Simulation summary

Crystal, Symmetry, Case, Functional, Energy of formation [eV]
La4GaSb, C2/c, "neutral antisite La on the Sb sublattice, 24-atom supercell, elemental reference states", r²SCAN, 3.47
ScCu5Sn2, P4/mmm, "neutral Cu vacancy (13-fold site), 32-atom cell, from the pure elements", GGA-PBEsol, -0.06